## (3OH + H2O)/GaN(0001) with one adsorbate on each top-layer Ga, surface Ga atom (bonded to 3 N, and to 2 F of the adsorbate; 1.8 Å below the adsorbate-free surface's top heavy atom) beside reacted MoF6 (turned into F6MoO (with O from the slab, on Ga)), coverage 0.95 per nm²
r²SCAN+rVV10 results
remark: the slab has an unscreened polarization field; the surface is metastable, as it has a lower form; other products may be lower
minimum Ga–N bond length: 1.94 Å
longest Ga–N bond length: 1.97 Å
min. Ga-F bond length (F in adsorbate): 2.00 Å
longest surface–adsorbate Ga–F bond: 2.02 Å